Calculated properties

Task: estimate the transition-state theory on ωB97M-V//r2SCAN+rVV10 result for the reaction O-H* + Hf(NMe2)4 → O-Hf(NMe2)3* + HNMe2 (Hf(NMe2)4 = tetrakis(dimethylamido)hafnium) at a full inhibitor layer of p-toluidine (bound by toluidine + OH* → C7H8N* + H2O; 4.2 per nm²) on amorphous HfO$_{2}$ with 6.7 OH/nm² (at a gas pressure of 10 Pa, in a 1.19 nm² simulation cell) (remark: not checked against measurements; from a constrained structure, not a true saddle; one patch of a glass that a learned potential made; with estimated vibrations).
Answer: log10 of the forward rate constant from the adsorbed state (s⁻¹) at 250 °C -45.0

Task: estimate the transition-state theory on rev-vdW-DF2//r2SCAN+rVV10 result for the reaction RuO4 → RuO4 (which only trades O with the surface, and is left with no bond to it) on α-cristobalite SiO2(101) with 4.9 Cl per nm² (1.63 nm² cell, gas at 10 Pa) (remark: this method missed its lab check on sticking probabilities; with estimated vibrations).
Answer: log10 of the forward rate constant from the adsorbed state (s⁻¹) at 250 °C -15.0